DFT results

At the PBEsol level, BaSe3 in P-421m (+3% uniaxial strain along [100]) (remark: without LO-TO splitting) shows a maximum zone-center phonon frequency (no LO-TO splitting) of 242 cm⁻¹.

According to PET-OMat-S (machine-learned potential), Ag3InO2 in No. 64 (biaxially strained by -1% in the (100) plane) (remark: doubtful: it relaxed to a cell whose proportions differ from the given one's by over 8%) has a total energy per atom referenced to zero strain of 0.431 meV/atom and a mean in-plane stress (negative in compression) of -0.283 GPa.

At the PBE level, Cd7SSe2Te4 in No. 8 (biaxially strained by +1.6% in the (001) plane) shows a cell volume per atom of 33.1 Å^3/atom.

According to rSCAN, Mg2ZrTiO6 in Amm2 (remark: doubtful: it includes the strain energy of another functional's geometry) has a ΔHf of -3.06 eV atom⁻¹.

At the PBE+U level, MnNa3O4Pd in No. 63 shows a lattice parameter a of 5.904 Å, a length of lattice vector b of 8.512 Å and a c-axis length of 10.83 Å.

According to r2SCAN, cubic hafnium(IV) oxide has a mh* (harmonic average over directions) of 0.711 m_e.

At the LDA level, Al2PAs in R3m (+1.5% uniaxial strain along [0001]) shows a cell volume per atom of 21.3 Å^3/atom.

According to r2SCAN, CHf2N3Ti2 in No. 166 has a calculated band gap of 0.00 eV.

At the PET-OMat-S (machine-learned potential) level, Hg5S4Te in I-4m2 (remark: without LO-TO splitting) shows a maximum zone-center phonon frequency (no LO-TO splitting) of 239 cm⁻¹.

At the LAK level, Hf2MoN3 in No. 164 (biaxially strained by +1.2% in the (0001) plane) shows a calculated band gap of 0.00 eV.

According to PBEsol, N2WZr in No. 174 (-3% biaxial strain parallel to (0001), zero out-of-plane strain) has an electronic DOS in a window of about ±0.4 eV centered on the Fermi energy of 0.145 states/eV per atom, a total energy per atom referenced to zero strain of 49.20 meV/atom and a mean in-plane stress (negative in compression) of -24.27 GPa.

According to PBEsol, ordered KCl0.5Br0.5 in No. 166 (biaxially strained by -0.5% in the (0001) plane) has a cell volume per atom of 32.6 Å^3/atom.

According to MACE-MPA-0 (machine-learned potential), FePt2Ni in P4/mmm (+3% biaxial strain in the (110) plane, other dimensions held) has a total energy per atom referenced to zero strain of 34.41 meV/atom and a mean in-plane stress (negative in compression) of 12.62 GPa.

At the MACE-MPA-0 (machine-learned potential) level, AlInO3 in No. 161 (-3% strain applied along the [11-20] axis) shows a cell volume per atom of 10.4 Å^3/atom.

At the PBE level, ordered Hf0.5Ti0.5WO4 in No. 47 (-2.4% biaxial strain parallel to (010), zero out-of-plane strain) shows an electronic DOS in a window of about ±0.4 eV centered on the Fermi energy of 0.556 states/eV per atom, a total energy per atom referenced to zero strain of 26.07 meV/atom and a mean in-plane stress (negative in compression) of -15.63 GPa.

According to PBE, marcasite-type ruthenium diarsenide in No. 58 (ε = +1.5% along [010], all other strain components zero) has a lowest optical-branch frequency at the BZ center (negative for an imaginary mode) of 124.0 cm⁻¹.